Calculated properties

1. amorphous oxide with a metal composition of In:Ga:Zn = 1:3:2, O atom (bonded to 1 In, 2 Ga and 1 Zn; 3.58 Å from the defect) at interstitial H (charge +1; as a hydroxyl; nearest metals Ga at 2.5 Å, Ga at 2.5 Å, Ga at 3.3 Å, Zn at 3.4 Å and Ga at 3.5 Å): r2SCAN meta-GGA (remark: such values missed their lab check; a learned potential made the glass) quadrupole coupling C_Q of ¹⁷O 3.00 MHz, field-gradient asymmetry η 0.40
2. amorphous oxide with a metal composition of In:Ga:Zn = 3:1:1, O atom (bonded to 2 In and 1 Zn; 2.78 Å from the defect) at an O vacancy holding two H (charge 0; as two H on metals; the missing O was bonded to 1 In and 2 Ga; nearest metals Ga at 2.0 Å, Ga at 2.2 Å, In at 2.7 Å, In at 3.4 Å and In at 3.6 Å): LAK on r²SCAN geometries (remark: such values missed their lab check; a learned potential made the glass) quadrupole coupling C_Q of ¹⁷O 5.24 MHz
3. amorphous In-Ga-Zn oxide (In:Ga:Zn = 3:2:1), O atom (bonded to 3 In; to 4 In without the defect; 3.88 Å from the defect) at interstitial H (charge -1; as a hydroxyl; nearest metals In at 2.6 Å, Ga at 2.6 Å, In at 2.6 Å, In at 2.6 Å and Ga at 2.9 Å): HSE06 on r²SCAN geometries (remark: such values missed their lab check; a learned potential made the glass; it may ionize in a larger cell; metals trap two of the electrons, and in HSE06 such forms are almost never as stable as charge +1) quadrupole coupling C_Q of ¹⁷O 4.08 MHz
4. amorphous oxide of Ga and Zn in the atomic ratio 2:1, O atom (bonded to 3 Ga; 3.97 Å from the defect) at an O vacancy holding one H (charge +1; as H on metal; the missing O was bonded to 2 Ga and 1 Zn; nearest metals Ga at 1.9 Å, Zn at 2.0 Å, Ga at 2.5 Å, Ga at 2.5 Å and Zn at 3.5 Å): r2SCAN meta-GGA (remark: such values missed their lab check; a learned potential made the glass; includes a lasting rearrangement of the glass) quadrupole coupling C_Q of ¹⁷O 6.00 MHz, field-gradient asymmetry η 0.20
5. amorphous oxide of In and Ga in the atomic ratio 2:1, O atom (bonded to 3 In and 1 Ga at 1.88 to 2.30 Å), quenched sample no. 5, free of defects: LAK on r²SCAN geometries (remark: such values missed their lab check; a learned potential made the glass) quadrupole coupling C_Q of ¹⁷O 1.94 MHz
6. amorphous oxide of In and Zn in the atomic ratio 5:1, O atom (bonded to 3 In and 1 Zn; 2.59 Å from the defect) at an O vacancy holding two H (charge 0; as two H on metals; the missing O was bonded to 2 In and 1 Zn; nearest metals Zn at 2.0 Å, In at 2.2 Å, In at 2.5 Å, Zn at 2.7 Å and In at 3.5 Å): LAK on r²SCAN geometries (remark: such values missed their lab check; a learned potential made the glass; includes a lasting rearrangement of the glass; the sign means little, as η is near 1) quadrupole coupling C_Q of ¹⁷O 0.66 MHz
7. amorphous In-Ga-Zn oxide (In:Ga:Zn = 2:1:3), O atom (bonded to 2 In, 1 Ga and 1 Zn; 2.53 Å from the defect) at interstitial H (charge +1; as a hydroxyl; nearest metals In at 2.5 Å, In at 2.6 Å, Ga at 2.6 Å, Zn at 2.7 Å and In at 2.7 Å): r2SCAN meta-GGA (remark: such values missed their lab check; a learned potential made the glass) quadrupole coupling C_Q of ¹⁷O 2.42 MHz, field-gradient asymmetry η 0.89
8. am-Ga2O3, O atom (bonded to 4 Ga at 1.93 to 2.20 Å), quenched sample no. 8, free of defects: LAK on r²SCAN geometries (remark: such values missed their lab check; a learned potential made the glass) quadrupole coupling C_Q of ¹⁷O -2.05 MHz
9. amorphous Ga-Zn oxide (Ga:Zn = 5:1), O atom (bonded to 3 Ga; 1.75 Å from the defect) at an O vacancy with one H 3.9 Å away (charge +1; as H on metal; the missing O was bonded to 3 Ga; the metals nearest to the vacant site are Ga at 1.8 Å, Ga at 2.1 Å, Ga at 2.4 Å, Ga at 2.9 Å and Ga at 3.2 Å): HSE06 on r²SCAN geometries (remark: such values missed their lab check; a learned potential made the glass) quadrupole coupling C_Q of ¹⁷O 5.44 MHz
10. amorphous oxide of In and Zn in the atomic ratio 1:5, O atom (bonded to 1 In and 3 Zn; 2.40 Å from the defect) at an O vacancy (charge +2; the missing O was bonded to 1 In and 2 Zn; nearest metals In at 2.1 Å, Zn at 2.3 Å, Zn at 2.4 Å, Zn at 3.1 Å and Zn at 3.1 Å): LAK on r²SCAN geometries (remark: such values missed their lab check; a learned potential made the glass) quadrupole coupling C_Q of ¹⁷O -2.85 MHz
11. amorphous oxide with a metal composition of In:Ga:Zn = 4:2:3, O atom (bonded to 1 In, 1 Ga and 1 Zn; 2.35 Å from the defect) at interstitial H (charge -1; as a hydroxyl; nearest metals Zn at 2.4 Å, In at 2.7 Å, In at 2.8 Å, In at 2.8 Å and Ga at 3.4 Å): r2SCAN meta-GGA (remark: such values missed their lab check; a learned potential made the glass; it may ionize in a larger cell; metals trap two of the electrons, and in HSE06 such forms are almost never as stable as charge +1; includes a lasting rearrangement of the glass) quadrupole coupling C_Q of ¹⁷O 4.43 MHz, field-gradient asymmetry η 0.69
12. amorphous oxide with a metal composition of In:Ga:Zn = 1:1:2, O atom (bonded to 2 Ga and 1 Zn; 1.69 Å from the defect) at an O vacancy (charge 0; the missing O was bonded to 2 Ga and 1 Zn; nearest metals Zn at 1.5 Å, Ga at 1.8 Å, Ga at 2.1 Å, Zn at 3.1 Å and Zn at 3.3 Å): LAK on r²SCAN geometries (remark: such values missed their lab check; a learned potential made the glass; includes a lasting rearrangement of the glass) quadrupole coupling C_Q of ¹⁷O 4.47 MHz
13. amorphous oxide with a metal composition of In:Ga:Zn = 2:3:1, O atom (bonded to 4 In; 3.64 Å from the defect) at an O vacancy (charge 0; the missing O was bonded to 2 In, 1 Ga and 1 Zn; nearest metals Zn at 1.6 Å, Ga at 1.7 Å, In at 2.4 Å, In at 2.6 Å and In at 3.5 Å): r2SCAN meta-GGA (remark: such values missed their lab check; a learned potential made the glass; the sign means little, as η is near 1) quadrupole coupling C_Q of ¹⁷O 1.62 MHz, field-gradient asymmetry η 0.94
14. amorphous In-Ga oxide (In:Ga = 1:5), O atom (bonded to 3 Ga; 2.77 Å from the defect) at an O vacancy holding one H (charge -1; as H on metal; the missing O was bonded to 3 Ga; nearest metals Ga at 1.7 Å, Ga at 1.8 Å, Ga at 2.2 Å, In at 3.2 Å and Ga at 3.4 Å): LAK on r²SCAN geometries (remark: such values missed their lab check; a learned potential made the glass; metals trap two of the electrons, and in HSE06 such forms are almost never as stable as charge +1) quadrupole coupling C_Q of ¹⁷O 6.46 MHz
15. amorphous oxide with a metal composition of In:Ga:Zn = 10:1:1, O atom (bonded to 2 In and 2 Zn; 2.45 Å from the defect) at an O vacancy holding one H (charge -1; as H on metal; the missing O was bonded to 4 In; nearest metals In at 2.0 Å, In at 2.0 Å, In at 2.5 Å, In at 2.5 Å and Zn at 3.4 Å): HSE06 on r²SCAN geometries (remark: such values missed their lab check; a learned potential made the glass; it may ionize in a larger cell; metals trap two of the electrons, and in HSE06 such forms are almost never as stable as charge +1) quadrupole coupling C_Q of ¹⁷O -2.14 MHz
16. amorphous In2O3, O atom (bonded to 4 In; 3.40 Å from the defect) at an O vacancy holding one H (charge +1; as H on metal; the missing O was bonded to 4 In; nearest metals In at 2.3 Å, In at 2.4 Å, In at 2.5 Å, In at 2.5 Å and In at 3.0 Å): HSE06 on r²SCAN geometries (remark: such values missed their lab check; a learned potential made the glass) quadrupole coupling C_Q of ¹⁷O -1.20 MHz
17. amorphous oxide with a metal composition of In:Ga:Zn = 1:2:1, O atom (bonded to 2 In and 1 Ga at 1.90 to 2.17 Å), quenched sample no. 7, free of defects: LAK on r²SCAN geometries (remark: such values missed their lab check; a learned potential made the glass) quadrupole coupling C_Q of ¹⁷O 4.60 MHz
18. amorphous oxide of In and Ga in the atomic ratio 1:2, O atom (bonded to 2 In and 2 Ga; 3.86 Å from the defect) at an O vacancy (charge +2; the missing O was bonded to 1 In and 2 Ga; nearest metals Ga at 1.7 Å, Ga at 2.0 Å, In at 2.5 Å, Ga at 3.0 Å and Ga at 3.0 Å): r2SCAN meta-GGA (remark: such values missed their lab check; a learned potential made the glass; the sign means little, as η is near 1) quadrupole coupling C_Q of ¹⁷O 3.51 MHz, field-gradient asymmetry η 0.92
19. amorphous oxide with a metal composition of In:Ga:Zn = 1:4:1, O atom (bonded to 1 In and 2 Ga; 2.53 Å from the defect) at an O vacancy holding one H (charge +1; as H on metal; the missing O was bonded to 3 Ga; nearest metals Ga at 1.7 Å, Ga at 1.9 Å, Ga at 2.4 Å, Ga at 3.6 Å and Ga at 3.8 Å): HSE06 on r²SCAN geometries (remark: such values missed their lab check; a learned potential made the glass) quadrupole coupling C_Q of ¹⁷O 5.62 MHz
20. amorphous oxide of Ga and Zn in the atomic ratio 1:5, O atom (bonded to 1 Ga and 3 Zn; 3.34 Å from the defect) at interstitial H (charge -1; as H on metal; nearest metals Zn at 1.6 Å, Zn at 1.7 Å, Zn at 2.8 Å, Zn at 3.1 Å and Zn at 3.2 Å): LAK on r²SCAN geometries (remark: such values missed their lab check; a learned potential made the glass; usually not the lowest form at this charge; includes a lasting rearrangement of the glass; the sign means little, as η is near 1) quadrupole coupling C_Q of ¹⁷O -2.72 MHz
21. amorphous oxide of In and Zn in the atomic ratio 1:2, O atom (bonded to 4 Zn; 2.85 Å from the defect) at an O vacancy holding one H (charge +1; as H on metal; the missing O was bonded to 3 In and 2 Zn; nearest metals Zn at 1.9 Å, In at 2.1 Å, In at 2.5 Å, In at 2.7 Å and Zn at 2.7 Å): HSE06 on r²SCAN geometries (remark: such values missed their lab check; a learned potential made the glass) quadrupole coupling C_Q of ¹⁷O 1.70 MHz
22. amorphous oxide with a metal composition of In:Ga:Zn = 1:3:6, O atom (bonded to 2 In and 1 Ga; 3.53 Å from the defect) at an O vacancy (charge 0; the missing O was bonded to 2 Ga and 1 Zn; nearest metals Ga at 1.0 Å, Ga at 2.0 Å, Zn at 2.4 Å, Zn at 3.1 Å and Zn at 3.6 Å): LAK on r²SCAN geometries (remark: such values missed their lab check; a learned potential made the glass) quadrupole coupling C_Q of ¹⁷O 2.77 MHz
23. amorphous oxide of In and Ga in the atomic ratio 3:1, O atom (bonded to 4 In; 3.67 Å from the defect) at an O vacancy holding two H (charge +2; as one H on metal and a hydroxyl; the missing O was bonded to 2 In and 2 Ga; nearest metals Ga at 1.8 Å, In at 2.4 Å, Ga at 2.4 Å, In at 2.4 Å and Ga at 3.4 Å): r2SCAN meta-GGA (remark: such values missed their lab check; a learned potential made the glass; the sign means little, as η is near 1) quadrupole coupling C_Q of ¹⁷O 1.83 MHz, field-gradient asymmetry η 0.94
24. amorphous oxide with a metal composition of In:Ga:Zn = 5:1:6, O atom (bonded to 4 Zn; 3.21 Å from the defect) at an O vacancy holding one H (charge +1; as H on metal; the missing O was bonded to 2 In and 2 Zn; nearest metals Zn at 1.7 Å, In at 2.0 Å, In at 2.6 Å, Zn at 2.8 Å and Zn at 3.0 Å): r2SCAN meta-GGA (remark: such values missed their lab check; a learned potential made the glass) quadrupole coupling C_Q of ¹⁷O 2.63 MHz, field-gradient asymmetry η 0.60